Computed values

Formula & Space group & Method & Remark & Energy of mixing from SnSSe and SnSTe in the Pmc21 structure [meV/atom] \\
\hline
Sn$_4$S$_4$Te$_3$Se & Pm & HSE06+D3(BJ) & doubtful: it includes the strain energy of another functional's geometry & 8.961 \\